Computed values

clean W(110) vs. a-Si3N4 bearing 4.3 NH2/nm² and 4.3 NH/nm², initial uptake of bis(cyclopentadienyl)dihydridomolybdenum after the inhibitor aniline (100 Pa; a full layer wherever it stays), precursor at 10 Pa; transition-state theory on optB88-vdW//r2SCAN+rVV10 (no better than guessing on published processes) (remark: r2SCAN+rVV10 missed its lab check on sticking probabilities; first steps on ideal surfaces, not a film's selectivity; one patch of a glass that a learned potential made; the limits are for a further step that takes 1 s or no time; the slab has a lower form; this approach missed its lab check on selectivity; uptake on W(110) may be too high); lower limit of log10 of the uptake-rate ratio W(110)/Si3N4 at 250 °C 13.9; lower limit of log10 of the uptake-rate ratio W(110)/Si3N4 at 350 °C 9.6; upper bound for the uptake rate on W(110) relative to that on Si3N4, as log10, at 250 °C 16.1; upper bound for the uptake rate on W(110) relative to that on Si3N4, as log10, at 350 °C 14.3